Calculated properties

EuSSe (space group Cm, No. 8)
functional: DFT (PBEsol)
theoretical density: 6.016 g cm⁻³
mean distance to the closest neighbouring atom: 2.607 Å
lattice parameter along the a axis: 13.89 Å
b-axis length: 4.065 Å
unit-cell edge length c: 5.588 Å
angle between the a and c axes of the conventional cell: 113.0 °

C2Co5Ga (space group Immm, No. 71)
functional: DFT (PBEsol)
remark: not the ground state
theoretical density: 8.638 g cm⁻³
mean distance to the closest neighbouring atom: 2.007 Å
lattice parameter along the a axis: 2.833 Å
b-axis length: 4.951 Å
unit-cell edge length c: 10.65 Å
mean C–neighbor distance (7 nearest neighbors): 1.961 Å

Fe16GaIn (space group C2/m, No. 12)
functional: DFT (PBEsol)
theoretical density: 8.645 g cm⁻³
mean distance to the closest neighbouring atom: 2.391 Å
lattice parameter along the a axis: 8.986 Å
b-axis length: 8.532 Å
unit-cell edge length c: 5.692 Å
angle between the a and c axes of the conventional cell: 108.4 °

CoFe3Ge3Ni2 (space group Amm2, No. 38)
functional: r2SCAN meta-GGA
theoretical density: 8.304 g cm⁻³
mean distance to the closest neighbouring atom: 2.372 Å
lattice parameter along the a axis: 3.516 Å
b-axis length: 10.57 Å
unit-cell edge length c: 6.043 Å
mean Co–neighbor distance (4 nearest neighbors): 2.313 Å

HfPd4Pt2Sc (space group P-4m2, No. 115)
functional: r2SCAN meta-GGA
theoretical density: 13.65 g cm⁻³
mean distance to the closest neighbouring atom: 2.805 Å
mean Pt–neighbor distance (12 nearest neighbors): 2.817 Å
mean Pd–neighbor distance (12 nearest neighbors): 2.817 Å

Al2NP (space group P4/mmm, No. 123)
functional: r2SCAN meta-GGA
theoretical density: 3.321 g cm⁻³
mean distance to the closest neighbouring atom: 2.297 Å
mean N–neighbor distance (6 nearest neighbors): 2.313 Å
mean P–neighbor distance (6 nearest neighbors): 2.313 Å

CdHg3P8Si2Sn2 (space group C2, No. 5)
functional: r2SCAN meta-GGA
theoretical density: 5.571 g cm⁻³
mean distance to the closest neighbouring atom: 2.345 Å
lattice parameter along the a axis: 8.170 Å
b-axis length: 11.20 Å
unit-cell edge length c: 8.180 Å
angle between the a and c axes of the conventional cell: 90.00 °

Al5As3PSb (space group Cm, No. 8)
functional: DFT (PBEsol)
theoretical density: 3.615 g cm⁻³
mean distance to the closest neighbouring atom: 2.447 Å
lattice parameter along the a axis: 21.10 Å
b-axis length: 4.056 Å
unit-cell edge length c: 5.716 Å
angle between the a and c axes of the conventional cell: 105.7 °